Calculated properties

rev-vdW-DF2 gives the reaction AlH(CH3)2* + TiCl4* → AlH(CH3)2Cl* + TiCl3* on Al-terminated Al3Ti(110) (remark: the program warned about an electronic state) a d$_{TS}$(Ti-Cl), breaking bond of 3.65 angstrom, a d$_{TS}$(Al-Cl), forming bond of 2.98 angstrom, a magnitude of the imaginary vibrational wavenumber at the saddle point, slab kept rigid of 55 cm-1, a transition-state net Bader charge of the adsorbate of -2.23 e and a ZPE correction to E$_a$,fwd of -0.03 eV. rev-vdW-DF2 gives the reaction TiCpCl3* + SiCl3* → TiCpCl2* + SiCl4* on Si-terminated C54-TiSi2(111) (remark: DFT didn't follow the whole path; further bonds break past the saddle) a d$_{TS}$(Ti-Cl), breaking bond of 3.78 angstrom, a d$_{TS}$(Cl-Si), forming bond of 2.27 angstrom, a magnitude of the imaginary vibrational wavenumber at the saddle point, slab kept rigid of 18 cm-1, a transition-state net Bader charge of the adsorbate of -1.03 e and a ZPE correction to E$_a$,fwd of -0.01 eV. rev-vdW-DF2 gives the reaction Ti(N(CH3)2)2Cl2* → Ti(N(CH3)2)2Cl* + Cl* on N/Ti-terminated TiN(100) a d$_{TS}$(Ti-Cl), breaking bond of 3.60 angstrom, a magnitude of the imaginary vibrational wavenumber at the saddle point, slab kept rigid of 39 cm-1, a transition-state net Bader charge of the adsorbate of -0.82 e and a ZPE correction to E$_a$,fwd of -0.05 eV. rev-vdW-DF2 gives the reaction Ti(N(CH3)2)2Cl2* + AlCl3* → Ti(N(CH3)2)2Cl* + AlCl4* on Al-terminated γ-TiAl(110) (remark: further bonds break past the saddle) a d$_{TS}$(Ti-Cl), breaking bond of 3.12 angstrom, a d$_{TS}$(Cl-Al), forming bond of 2.57 angstrom, a magnitude of the imaginary vibrational wavenumber at the saddle point, slab kept rigid of 83 cm-1, a transition-state net Bader charge of the adsorbate of -3.15 e and a ZPE correction to E$_a$,fwd of -0.02 eV. rev-vdW-DF2 gives the reaction TiCpCl3* + SiCl3* → TiCpCl2* + SiCl4* on Si-terminated TiSi(210) (axes b < c < a) a d$_{TS}$(Ti-Cl), breaking bond of 3.08 angstrom, a d$_{TS}$(Cl-Si), forming bond of 2.70 angstrom, a magnitude of the imaginary vibrational wavenumber at the saddle point, slab kept rigid of 49 cm-1, a transition-state net Bader charge of the adsorbate of -1.18 e and a ZPE correction to E$_a$,fwd of 0.00 eV.